Computed values

CsRb3Cd2Pb2 (Pm) by LDA (remark: doubtful: it includes the strain energy of another functional's geometry) → excess enthalpy over a mechanical mixture of Cmcm Cs2CdPb and Cmcm Rb2CdPb 2.274 meV per atom